DFT results

Q: What does HSE06 give for orthorhombic ZrSn2Se4 (Pbam)?
A: The calculated smallest direct band-gap energy Eg,dir is 1.05 eV and the bandgap calculated with spin–orbit coupling (SOC) is 0.99 eV.

Task: estimate the HSE06 result for monoclinic LiZnBO3 (Cc).
Answer: calculated smallest direct band-gap energy Eg,dir 5.93 eV, density 3.65 g/cm³ and signed distance to the hull of all other phases (positive above) 13 meV atom⁻¹

Q: What does HSE06 give for cubic Lu2Ge2O7?
A: The calculated smallest direct band-gap energy Eg,dir is 5.50 eV, the density is 8.53 g/cm³ and the signed distance to the hull of all other phases (positive above) is 6 meV atom⁻¹.

Q: What does HSE06 give for monoclinic YSbS3 (P21/c)?
A: The calculated smallest direct band-gap energy Eg,dir is 2.52 eV.